We ran HISS on an In-site vacancy near the interface of HfO₂ atop In-terminated InAs(001) (3.5 Å into the InAs from interface 2, the lower cation-terminated (001) face of InAs against HfO2, at a site bonded to 4 As) (remark: one site in one model; one charge is only metastable; the defect moves or rebonds away from this site; the same calculation in HSE06 missed its lab check) and found that its transition level above valence band of InAs (+1/0) is 1.14 eV.